Within r2SCAN+rVV10, parallel-stacked bilayer InSe switched from AbbA BccB to AbbA CaaC by interlayer sliding (+2% in-plane biaxial strain, sites labeled bottom to top, uppercase for anions and lowercase for cations) (remark: this method missed its lab check) is found to have a width of a shear domain wall (Frenkel-Kontorova model) of 3.37 nm.
Within HSE06-D3(BJ)//r2SCAN+rVV10 with a CCSD(T) cluster correction, the etch step (*O)3Sn(OH) + HF(g) → (*O)3SnF + H2O(g) (HF replacing OH; Sn in place of the reacting Si atom) on (101) surface of α-cristobalite SiO2 with a single-silanol density of 4.9 nm⁻² (cell area 1.63 nm²) (remark: not checked against measurements; a lower adsorbed state, with the proton already passed, may exist) is found to have an adsorption energy before reaction (negative if bound) of -0.54 eV.
Within r²SCAN, La-substituted wurtzite Al0.67Sc0.33N (16.7% cation-site substitution) ((0001)-oriented film at 0% epitaxial strain, biaxial, one Al24Sc16La8N48 special quasirandom structure, uniform switching through the hexagonal layered (h-BN-type) phase) (remark: the same calculation in r2SCAN+rVV10 missed its lab check; real films switch at far lower fields) is found to have an intrinsic coercive field from the path's steepest slope (forward) of 25.1 MV/cm and an intrinsic coercive field from the path's steepest slope (backward) of 24.5 MV/cm.
Within r2SCAN+rVV10, an isolated slab with 8 metal-atom layers built from bulk ferroelectric Pca21 HfO2 in the (011) orientation (polar direction c, strained -3% along both in-plane directions, compensating ions added per 35 Å² cell: 1 OH⁻ on the positive side, 1 H⁺ on the negative side) (remark: not checked against measurements; it may have no barrier to the lower form; only metastable) is found to have a surface energy (mean of both faces, relative to the equally strained crystal and free H2O at 0 K) of 1.43 J/m², an energy relative to the bulk monoclinic (P21/c) phase without strain and free H2O at 0 K of 516.1 meV per cation, an energy change from the bare film (per pair of charges put on the faces, taking up H2O, negative if favorable) of -4.661 eV and an energy above the lowest structure found for this film of 7 meV per cation.